Computed values

Formula	Symmetry	System	Functional	Result
NaAlSe2	I4/mcm	As on Se's site	the study of a defect (r2SCAN, against HSE06's band edges)	ΔHf of the defect at EF = E_VBM + Eg/2 in its most favorable growth limit 1.07 eV
Na3Ca2BiO6	Fddd	-	r2SCAN+rVV10	formation energy from the elements -2.2 eV atom⁻¹
orthorhombic KNaHg₂F₆	#26	-	r2SCAN	density ρ 5.99 g/cm^3; cohesive energy (E_coh) 2.95 eV atom⁻¹
A15 Cr₃Ge	-	-	PBEsol	magnetic moment 0.0 μ_B/atom